Simulation summary

AlInPAs(112̄0) surface (space group R3m, no. 160), 8.1-Å-thick slab by LDA → CBM depth below vacuum 4.29 eV
ordered InP₀.₂₅As₀.₇₅ (space group I4̄2m, no. 121), neutral arsenic vacancy defect (site 2 of 2), 32-atom cell, μ_i = μ_i(pure element) by PBE → formation energy 2.31 eV
MoCrW₂O₁₂ (space group Pmm2, no. 25) by PET-MAD-S 1.6 (machine-learned potential) → average volume per atom 13.9 Å^3/atom
InAu₃, (100) thin film, ~7 Å thick by PBEsol → DOS within ~0.2 eV of E_F 0.433 states/eV per atom
gamma-PbCsI₃ (space group Pnma, no. 62) by HSEsol → calculated E_g^dir 3.209 eV
ZnCdSSe (space group R3m, no. 160), neutral sulfur vacancy defect, 28-atom cell, μ_i = μ_i(pure element) by PBE (remark: doubtful: it includes the strain energy of another functional's geometry) → formation energy 2.00 eV
ordered CoGe₀.₅Si₀.₅(100) surface (space group P2₁, no. 4), 4.5-Å-thick slab by PBEsol → mean nearest-neighbour distance 2.322 Å, slab thickness between the outermost nuclei 3.092 Å, shortest interatomic contact 2.276 Å
LaB₅C (space group P4mm, no. 99), silicon replacing carbon, 1 in every 4 substituted by PBE (remark: doubtful) → ΔE_sub 1.84 eV
GeSc₂Se₂Te₂ (space group Imm2, no. 44) by LDA → a 5.537 Å, lattice parameter b 5.631 Å, c lattice constant 11.02 Å, density ρ 5.564 g/cm3, mean nearest-neighbour distance 2.669 Å, shortest interatomic contact 2.582 Å
ordered ZnS₀.₅Se₀.₅ (space group P4̄m2, no. 115), neutral sulfur vacancy defect, 32-atom simulation cell by B3LYP → calculated largest gap near E_F 2.898 eV, calculated E_gap (HOMO-LUMO) 2.898 eV
Ba3Sr3Pb2S2 (space group P-4m2) by HSE06 → calculated band gap 0.00 eV
GaAl₂InO₆ (space group R3, no. 146), tin replacing indium, 1 in every 4 substituted by PBE → a 5.086 Å, c lattice constant 13.50 Å, average distance from the dopant site to its 6 nearest neighbors 2.221 Å, ΔV_atom/V_atom 0.700 %
Fe2Co6PdPtNi6 (space group I4mm) by AM05 (remark: doubtful: it includes the strain energy of another functional's geometry) → ΔH_f 0.01 eV/atom
CuCo₂(001) surface (space group P2/m, no. 10), 6.2-Å-thick slab by PET-OMat-S (machine-learned potential) → surface formation energy 1.69 J/m^2
SnPbTe₂ (space group R3̄m, no. 166) by HSE06 → calculated largest gap near E_F 0.738 eV, calculated E_gap (HOMO-LUMO) 0.738 eV
CoNiSi2, (110) film, about 9 Å thick ({110} on the underlying tetragonal axes), with Au for the outermost Co by PBE → DOS within ~0.2 eV of E_F 0.281 states/eV per atom